monoclinic Cl2I4Rb2Zr in C2/m (biaxially strained by +1.5% in the (001) plane, cell otherwise fixed) was studied in r2SCAN meta-GGA, where its strain energy per atom equals 1.614 meV atom⁻¹ and its average of the two in-plane principal stresses (tension taken as positive) equals 0.419 GPa.
Within MACE-MPA-0 (machine-learned potential), Cd3HgS2Te2 in P3m1 (+1% uniaxial strain along [0001]) is found to have a strain energy per atom of 0.478 meV atom⁻¹ and a uniaxial normal stress (compression negative) of 0.489 GPa.
TiSi4TaC6 in P3m1 (+2.4% biaxial strain in the (10-10) plane, other dimensions held) was studied in r2SCAN meta-GGA, where its strain energy per atom equals 20.17 meV atom⁻¹ and its average of the two in-plane principal stresses (tension taken as positive) equals 11.19 GPa.
rhombohedral N2O2Pt in R-3m (ε_biax = +3% in the (0001) plane) was studied in rev-vdW-DF2, where its strain energy per atom equals 16.74 meV atom⁻¹ and its average of the two in-plane principal stresses (tension taken as positive) equals 6.538 GPa.